First-principles data

Crystal & System & Method & Remark & d$_{min}$(F-Ir) at the F solute [Å] \\
\hline
F at the Ir(111)/β-Si$_{3}$N$_{4}$(0001) coincidence interface & most stable solute position, Γ = 1/1.60 atoms/nm², 25:3 interface supercell, twisted by 30°, Si$_{3}$N$_{4}$ lattice strained 3.2% and 3.2% & r2SCAN & an idealized interface, with no sites tried inside the Si3N4 & 2.27 \\